* amorphous InGaO_x (In/Ga = 2/1), In atom (bonded to 5 O; 3.33 Å from the defect) at interstitial H (charge +1; as a hydroxyl; nearest metals In at 2.5 Å, In at 2.6 Å, Ga at 2.6 Å, In at 3.0 Å and In at 3.3 Å): r²SCAN (remark: not checked against measurements; a learned potential made the glass; without the cell's charged background, about 0.2 eV higher per unit of positive charge; with the core hole its sign may differ) initial-state In 1s core-level binding energy shift relative to the In average in the defect-free film 0.20 eV, initial-state chemical shift of the In 1s XPS binding energy from the same atom's defect-free value 0.07 eV